formula	space group	case	method	remark	distance between Ba and its 4 nearest C neighbours [Å]	harmonic barium–carbon stretch constant for the 4 closest carbon atoms [eV/Å²]
carbon (C)	Fd-3m, cubic	substitutional barium (Ba<sub>C</sub>), in the q = -2 charge state	DFT (PBEsol)	from a small supercell, whose images affect the defect strongly	2.09	20.3